First-principles data

- L12 TaIr3: PBE (remark: without LO-TO splitting) highest-frequency Γ mode without LO–TO splitting 170 cm-1
- Cs4TiSnCl12 [P4/mmm], under an applied pressure of 0.5 GPa: HSEsol calculated Eg^dir 3.659 eV
- Ta6CN2 [P312], uniaxially strained by +1.2% along [0001]: PBE electronic density of states near the Fermi level (within about 0.2 eV) 0.289 states/eV per atom
- GeSi5 [Imm2]: GFN1-xTB (tight binding) volume 22 Å^3/atom
- AlB3N3P [Cm]: MACE-MPA-0+D3(BJ) (machine-learned potential) (remark: without LO-TO splitting) highest-frequency Γ mode without LO–TO splitting 1130 cm-1
- W3MoS8 [Imm2]: GFN1-xTB (tight binding) average electron effective mass 0.83 m₀
- W4Se7S [Cm], +2.25% shear strain between [001] and [010]: PBE+D3(BJ) (remark: doubtful) average electron effective mass 0.47 m₀
- LiMg14BiO16 [P4/mmm], -2% isotropic strain within the (001) plane: PBEsol volume 10 Å^3/atom